Computed values

According to r2SCAN, LaCo2SnSb (P4/nmm, tetragonal) has a log moment slope with log volume of 5.21 and a hydrostatic bulk modulus of 101 GPa. According to r2SCAN, Lu7Ni2Te2 (Imm2) has a log moment slope with log volume of 9.62 and a hydrostatic bulk modulus of 68.6 GPa. At the r2SCAN level, Y2TaNbSi2 (P-4m2) shows a log moment slope with log volume of 0.45 and a hydrostatic bulk modulus of 110 GPa. According to r2SCAN, V6WMo (Amm2) has a log moment slope with log volume of 9.55 and a hydrostatic bulk modulus of 189 GPa. According to r2SCAN, Mn5As (Cmmm) has a log moment slope with log volume of 0.72 and a hydrostatic bulk modulus of 75.2 GPa. According to r2SCAN, ScZrFe4 (F-43m, cubic) has a log moment slope with log volume of 1.02 and a hydrostatic bulk modulus of 133 GPa. At the r2SCAN level, TaCo2Rh (P4/mmm, tetragonal) shows a log moment slope with log volume of 2.00 and a hydrostatic bulk modulus of 218 GPa. At the r2SCAN+rVV10 level, Ba2AgSi (R3m, rhombohedral) shows a log moment slope with log volume of -1.85 and a hydrostatic bulk modulus of 14.4 GPa. According to r2SCAN, Ti3Fe2Ga3 (P-62m, hexagonal) has a log moment slope with log volume of 2.80 and a hydrostatic bulk modulus of 117 GPa. According to r2SCAN, Cu2VO3(PO4) (Cm, monoclinic) has a log moment slope with log volume of 0.00 and a hydrostatic bulk modulus of 49.0 GPa. According to r2SCAN, CeRh2As2 (P4/nmm) has a log moment slope with log volume of 1.94 and a hydrostatic bulk modulus of 138 GPa. According to r2SCAN, VCrB3 (Cmcm, orthorhombic) has a log moment slope with log volume of 2.53 and a hydrostatic bulk modulus of 256 GPa. According to r2SCAN, Ti2CrGe6 (C222) has a log moment slope with log volume of 1.93 and a hydrostatic bulk modulus of 107 GPa. In the lab, Yb4Bi3 (I-43d) shows a bulk modulus of 32 GPa (anti-Th3P4, polycrystal, 298 K, high-pressure X-ray diffraction). According to r2SCAN+rVV10, Yb4Bi3 (I-43d) has a log moment slope with log volume of 0.18 and a hydrostatic bulk modulus of 47.3 GPa. According to r2SCAN, MnFe2Co (I4/mmm, tetragonal) has a log moment slope with log volume of 0.82 and a hydrostatic bulk modulus of 152 GPa. At the r2SCAN level, Y3ZnGa (Cmcm, orthorhombic) shows a log moment slope with log volume of -0.37 and a hydrostatic bulk modulus of 59.8 GPa.